amorphous 1:1:2 indium-gallium-zinc oxide, O atom (bonded to 1 Ga and 3 Zn at 1.93 to 2.03 Å), pristine, quenched model 3
functional: r²SCAN with semicore states
remark: such values missed their lab check; a learned potential made the glass; the sign means little, as η is near 1
quadrupole coupling C_Q of ¹⁷O: 0.95 MHz

amorphous 3:1:1 indium-gallium-zinc oxide, O atom (bonded to 2 In and 2 Zn; 3.12 Å from the defect) at an O vacancy (charge 0; the missing O was bonded to 2 In, 1 Ga and 1 Zn; nearest metals In at 1.4 Å, Ga at 1.7 Å, Zn at 2.5 Å, In at 2.5 Å and In at 3.7 Å)
functional: r2SCAN meta-GGA
remark: such values missed their lab check; a learned potential made the glass
quadrupole coupling C_Q of ¹⁷O: 2.41 MHz
field-gradient asymmetry η: 0.89

amorphous 2:1:2 indium-gallium-zinc oxide, O atom (bonded to 1 In and 2 Zn; 3.97 Å from the defect) at an O vacancy holding one H (charge +1; as H on metal; the missing O was bonded to 1 In, 1 Ga and 1 Zn; nearest metals Ga at 1.6 Å, Zn at 2.0 Å, In at 2.4 Å, Zn at 3.5 Å and Zn at 3.7 Å)
functional: HSE06 on r²SCAN geometries
remark: such values missed their lab check; a learned potential made the glass
quadrupole coupling C_Q of ¹⁷O: 4.24 MHz

amorphous 3:1:2 indium-gallium-zinc oxide, O atom (bonded to 2 In and 1 Ga; 3.48 Å from the defect) at an O vacancy holding one H (charge -1; as H on metal; the missing O was bonded to 2 In and 1 Ga; nearest metals Ga at 1.8 Å, In at 2.2 Å, In at 2.4 Å, Ga at 3.4 Å and Zn at 3.5 Å)
functional: HSE06 on r²SCAN geometries
remark: such values missed their lab check; a learned potential made the glass; it may ionize in a larger cell; metals trap two of the electrons, and in HSE06 such forms are almost never as stable as charge +1; the sign means little, as η is near 1
quadrupole coupling C_Q of ¹⁷O: 5.34 MHz